compound, system, method, remark, net atomic charge of the reacting In in the TS from Bader analysis [e], net atomic charge of the reacting C in the TS from Bader analysis [e], net atomic charge of the reacting F in the TS from Bader analysis [e]
clean (110) facet of InAs, "etch step CH3F(g) → CH3 (on 1 As) + F (on 1 In) (CH3F breaking its C-F bond), computational cell spanning 1.57 nm² in the surface plane", r2SCAN+rVV10, charges from the smooth valence density, 0.97, 0.06, -0.66